ZrIn [P4/mmm] by PET-MAD scaled to r2SCAN, in a cluster expansion on structures that the potential relaxed and DFT didn't -> disordering temperature by a learned potential's cluster expansion, scaled to DFT 3722 K, share of antisites at 1000 K by a learned potential's cluster expansion, scaled to DFT 0.0 %, ordering energy by a learned potential's cluster expansion, scaled to DFT 203 meV per atom
NaMg2CdIn2 [P4/mmm], pair: Cd In by PET-MAD scaled to r2SCAN, in a cluster expansion on structures that the potential relaxed and DFT didn't -> disordering temperature by a learned potential's cluster expansion, scaled to DFT 359 K, temperature of full disorder by a learned potential's cluster expansion, scaled to DFT 2246 K, share of antisites at 1000 K by a learned potential's cluster expansion, scaled to DFT 51.7 %, ordering energy by a learned potential's cluster expansion, scaled to DFT 10 meV per atom
CsPd5TlTe2 [P4/mmm], pair: Te Tl by PET-MAD scaled to r2SCAN+rVV10, in a cluster expansion on structures that the potential relaxed and DFT didn't (remark: or higher) -> disordering temperature by a learned potential's cluster expansion, scaled to DFT 4000 K, temperature of full disorder by a learned potential's cluster expansion, scaled to DFT 4000 K
SrPd3Zn2 [P6/mmm], pair: Pd Zn by PET-MAD scaled to r2SCAN, in a cluster expansion on structures that the potential relaxed and DFT didn't -> disordering temperature by a learned potential's cluster expansion, scaled to DFT 3170 K, share of antisites at 1000 K by a learned potential's cluster expansion, scaled to DFT 0.1 %, ordering energy by a learned potential's cluster expansion, scaled to DFT 152 meV per atom
Ca2MgCd [P4/mmm], pair: Cd Mg by PET-MAD scaled to r2SCAN, in a cluster expansion on structures that the potential relaxed and DFT didn't -> disordering temperature by a learned potential's cluster expansion, scaled to DFT 79 K, temperature of full disorder by a learned potential's cluster expansion, scaled to DFT 83 K, share of antisites at 1000 K by a learned potential's cluster expansion, scaled to DFT 50 %, ordering energy by a learned potential's cluster expansion, scaled to DFT 3 meV per atom